We ran HSE06 on F_O-V_Al in theta-Al2O3 (in its lowest form at each charge) (remark: not checked against measurements) and found that its variation in defect formation energy with Fermi level at the top of the valence band, charge state -2, isotropic volume change of -1.5% is -52 meV, its variation in defect formation energy with Fermi level at the top of the valence band, charge state -2, isotropic volume change of +1.5% is 34 meV, its change in defect formation energy at -2% biaxial strain in the (001) plane for charge state -2, with the Fermi level at the VBM is -487 meV, its change in defect formation energy at +2% biaxial strain in the (001) plane for charge state -2, with the Fermi level at the VBM is 381 meV, its formation energy relative to the unstrained crystal at -1% strain under [100] uniaxial stress, charge -2, Fermi energy at the valence band edge is 46 meV and its formation energy relative to the unstrained crystal at +1% strain under [100] uniaxial stress, charge -2, Fermi energy at the valence band edge is -50 meV.
We ran r²SCAN on a W_Ga center in monoclinic ordered Ga0.125Al0.875N (space group Cm) (an ordered alloy) and found that its W–N nearest-neighbour bond length for charge -1 is 2.05 Å, its Δr(W) from the lattice site, q = -1 is 0.54 Å, its W–N nearest-neighbour bond length for charge -2 is 2.11 Å and its Δr(W) from the lattice site, q = -2 is 0.25 Å.
When the Σ5 (430)/(100)[001] asymmetric tilt grain boundary in diamond-cubic C is calculated with r²SCAN (remark: from thin grains and few k-points, so it can be tenths of an eV off), the EHO − E_VBM(bulk) is -0.26 eV and the lowest unoccupied state energy referenced to the bulk conduction-band minimum is -0.46 eV.
When regular In-O bonding site near the all-amorphous interface of HfO2 on In2O3 (0.5 Å into the amorphous In2O3 from interface 1, total charge 0, reaction: among the atoms of In-O + H2, a step that breaks In-O, In-O, In-O, In-O, In-O, In-O and H-H and forms In-O, In-O, In-O, In-H, In-H, In-O, In-O, In-O and O-H) is calculated with r2SCAN+rVV10 (remark: one path at one site in one model; not checked against measurements), the EIS relative to neutral site + H2(g) is 0.98 eV and the final-state energy on the reaction path, measured from the unreacted neutral site and isolated H2 is 0.32 eV.
When In on Ag's site at the top of the slip by 1/6[11-2] on (111) in Ag (space group Fm-3m) is calculated with RPBE on r2SCAN geometries (remark: not checked against measurements), the ΔE_seg (site adjacent to the fault plane, nearest position, negative = segregation favored) is -0.023 eV.
We ran ωB97M-V//r2SCAN+rVV10 on HCl adsorbed on GaN(10-10) with one NH2 on each top Ga and one H on each top N (coverage 1.01 per nm², reacted: split into Cl (unbound) and H (on N), 1 Cl-H bond opened) (remark: not checked against measurements; other products may be lower) and found that its reactive adsorption energy E_ads vs. gas-phase adsorbate (more negative = stronger binding) is -1.54 eV.
We ran HISS on a Ge•(O₂Ge) dangling bond near the Ge(001)/GeO2 boundary in interface model 2 (1.1 Å into the amorphous GeO2 from interface 1, total charge +1, reaction: Ge-H + H on an anion → bare Ge + H2) (remark: one path at one site in one model; the bonds that change differ from those named; not checked against measurements) and found that its forward activation energy is 1.69 eV, its reverse energy barrier is 0.66 eV and its EFS − EIS is 1.03 eV.
When the oxygen vacancy with 2 neighboring O replaced by 2 N near the interface between amorphous SiO2 and amorphous InGaZnO4 (model 2) (3.2 Å into the amorphous InGaZnO4 from interface 1) is calculated with HSE06 (remark: one site in one model; shallow levels aren't counted; a nearby site is lower; a lower state of another sort isn't counted; the defect moves or rebonds away from this site; includes a wider rearrangement of the stack), the stable charge state at the VBM of amorphous InGaZnO4 is 4 e and the stable charge state with the Fermi level at the conduction band minimum of a-InGaZnO4 is 0.00 e.
When a freestanding 3.07-nm-thick (111)-oriented thin film of cubic CoSi2 (space group Fm-3m) (30 atomic layers, both faces Si-terminated and cut 0.77 Å above the next Co layer, with 8.2 F atoms/nm² adsorbed in an ordered layer on the top face) is calculated with r²SCAN (remark: this method missed its lab check on elements' work functions), the average work function of the top and bottom surfaces is 5.91 eV.
We ran transition-state theory on rev-vdW-DF2//r2SCAN+rVV10 on the reaction Hf-N-H* + WF6 → Hf-N-WF5* + HF (next cycle's ligand exchange; following N-H* + HfCl4 → N-HfCl3* + HCl and then N-HfCl3* + NH3 → N-HfCl2(NH2)* + HCl and then N-HfCl2(NH2)* + NH3 → N-HfCl(NH2)2* + HCl and then N-HfCl(NH2)2* + NH3 → N-Hf(NH2)3* + HCl; the grafted Hf is bonded to one N and two NH2 of the surface) on β-Si3N4(0001) surface with 6.0 NH2/nm² and 6.0 NH/nm² (1.50 nm² cell) (remark: r2SCAN+rVV10 missed its lab check on barriers; other bonds change too) and found that its decadic logarithm of the kinetic constant in 1/s for an intermediate crossing the barrier at 100 °C is 3.0, its decadic logarithm of the kinetic constant in 1/s for an intermediate crossing the barrier at 200 °C is 5.2, its decadic logarithm of the kinetic constant in 1/s for an intermediate crossing the barrier at 300 °C is 6.7 and its decadic logarithm of the kinetic constant in 1/s for an intermediate crossing the barrier at 400 °C is 7.7.
We ran HSE06 on isolated nitrogen adatom on an unsupported 2H-MoSe2 monolayer (remark: the same atoms are lower as another defect; not checked against measurements) and found that its binding energy of the free neutral atom to the sheet (positive if bound) is 0.15 eV.
We ran HSE06 on r2SCAN+rVV10 geometries on antipolar orthorhombic (Pbca) HfO2 with La on 3.12% of the cation sites and Nb on 3.12% of the cation sites (stress-free, one quasi-random Hf30LaNbO64 cell) (remark: not checked against measurements) and found that its energy referenced to the polar Pca21 structure is -12.8 meV per formula unit.
When the third transition state in the aqueous cleavage of the Si-O bond of Si(CH3)(OH)2-OSi(OH)3 (a cluster model of a low-k organosilicate) by HF2⁻ (3 further explicit waters, etchant at 1 mol/L, associative path; at this point: Si-O breaks) is calculated with ωB97M-V/SMD//B3LYP-D4, the Wiberg bond order between the central Si and the leaving O is 0.21, the intrinsic atomic orbital (IAO) charge on the Si center is 1.86 e and the q_IAO(leaving O) is -0.89 e.
When the gas-phase dissociative electron attachment e⁻ + GaCl(OH)2 → GaCl(OH) + OH⁻ is calculated with B2GP-PLYP-D3(BJ)//ωB97X-D3(BJ) (remark: not checked against measurements), the minimum energy thermochemically required for the reaction at 0 K is 2.56 eV.
When the gas-phase dissociative ionization e⁻ + Zr(NMe2)(OH) → Zr(OH) + NMe2⁺ + 2 e⁻ is calculated with r2SCAN-D4//ωB97X-D3(BJ) (remark: not checked against measurements; a ground state's spin is unsure; the ion is taken intact, though it has a lower isomer), the minimum energy thermochemically required for the reaction at 0 K is 12.34 eV.
We ran CCSD(T)//ωB97X-D3(BJ) on the gas-phase dissociative ionization e⁻ + AgCl(C2H4) → AgCl⁺ + C2H4 + 2 e⁻ (remark: not checked against measurements) and found that its minimum energy thermochemically required for the reaction at 0 K is 11.09 eV.